crystal; system; functional; result
cyclo[CCH(O)CH₂CH₂CCHCH₂CH](ads) on Ru(0001); -; rev-vdW-DF2; "net Bader charge on the adsorbate -1.15 e; work function change on adsorption (one adsorbate per 1.02 nm²) -0.79 eV; highest harmonic wavenumber of the adsorbate 2995 cm-1"
HI adsorbed on Mo(110) precovered with 6.2 I per nm²; 1.12 nm² cell; rev-vdW-DF2; "net Bader charge on the adsorbate -0.12 e; work function change on adsorption -0.13 eV; highest harmonic wavenumber of the adsorbate 1319 cm-1"